At the DD-PBE0 on HSE06 geometries level, antimony on the silicon site in β-Si3N4 (charge 0, spin 1/2, about Cs symmetry, nucleus: N with 2 Si at 1.70 to 1.71 Å and 1 Sb at 1.99 Å, 1.99 Å from the atom with the most spin) (remark: this charge is never the stable one) shows an isotropic part of the nitrogen-14 hyperfine tensor of 30.1 MHz, a ¹⁴N anisotropic hyperfine constant b (A∥ = a + 2b) of 3.79 MHz, an e²Qq/h (¹⁴N) of -2.67 MHz and a spin density integrated over the atom's Voronoi cell of 0.070 electrons.